DFT results

| crystal | symmetry | method | computed energy band gap [eV] |
|---|---|---|---|
| LiPb2MnO6 | R3 | HSE06 | 0.00 |